{"formula": "ReMoVSe5Te", "sg": "Cm", "xc": "SevenNet-l3i5 (machine-learned potential)", "remark": "doubtful: it includes the strain energy of another functional's geometry", "enthalpy of mixing ΔH_mix from the Cm end members Mo2VSe5Te and Re2VSe5Te [meV/atom]": 15.97}